{"compound": "Rb2K2HClBr2", "space_group": "P2/m", "method": "hybrid DFT (HSE06)", "mixing enthalpy with respect to P2/m K4HClBr2 and P2/m Rb4HClBr2 [meV atom⁻¹]": 8.816}